Calculated properties

r2SCAN+rVV10 gives K₂Ag₂SnSe₄ (P2/c) a modulus of rigidity of 11.3 GPa, a Young modulus of 29.9 GPa, a Poisson's coefficient ν of 0.32, a volumetric mass density of 4.89 g/cm^3, a bulk modulus (K) of 28.0 GPa and a universal anisotropy index A^U of 0.99. Experiment gives K2Ag2SnSe4 (monoclinic) a density of 4.845 g/cm³ (single crystal, from X-ray cell).